We ran HISS on the oxygen vacancy near the interface between amorphous Al2O3 and ZnO(11-20) (2.1 Å into the amorphous Al2O3 from interface 1, at a site bonded to 3 Al) (remark: one site in one model; not converged with the cell's size; a charge may be bound only by the small cell; a lower structure may be missing; the same calculation in HSE06 missed its lab check) and found that its defect effective U parameter centered on charge state +1 is -1.12 eV.